β-Si3N4(0001) with 6.0 NH2 and 6.0 NH per nm², band of the antisymmetric deformation of CH3 bonded to C (mixed with the bend of CH bonded to two C and Ru; 3 modes per cell) at the reacting site after the step N-H* + Ru(EtCp)(dmpd) → N-Ru(EtCp)* + Hdmpd (dmpd = 2,4-dimethylpentadienyl), 1.5 nm² cell
functional: r²SCAN+rVV10
remark: such values missed their lab check in r2SCAN+rVV10; the product may have lower forms
intensity-weighted band centre (harmonic): 1485 cm^-1
vibrational wavenumber in the harmonic approximation with hydrogen exchanged for deuterium: 1205 cm^-1

fully passivated Si(100)-2×1 with one NH2 on each dimer atom along one side of the row and one H on each along the other, band of the wag of NH2 bonded to Si (the lower in wavenumber of 2 such; one mode per cell) at the reacting site after the step N-H* + MoO2Cl2 → N-MoO2Cl* + HCl, cell covering 1.2 square nanometres
functional: r²SCAN+rVV10
remark: the product may have lower forms
ω_harm: 474 cm^-1

bare Ru(0001), band of the Ru-O stretch of O bonded to Mo and Ru (the lower in wavenumber of 2 such; one mode per cell) at the reacting site before the step MoO2Cl* → MoO2* + Cl* (earlier: MoO2Cl2 dissociates at its bond to Cl), 1.0 nm² cell
functional: r²SCAN+rVV10
remark: such values missed their lab check in r2SCAN+rVV10
ω_harm: 389 cm^-1

OH-terminated α-cristobalite SiO2(101) with 4.9 single Si-OH groups per nm², band of the bend of OH bonded to Si (mixed with the Si-O stretch of OH bonded to Si; the 4th highest in wavenumber of 4 such; one mode per cell) at the reacting site after the step O-H* + Si(nPr)(OMe)3 → O-Si(nPr)(OMe)2* + MeOH, cell covering 1.6 square nanometres
functional: PBEsol
remark: such values missed their lab check in r2SCAN+rVV10; the product may have lower forms
ω_harm: 886 cm^-1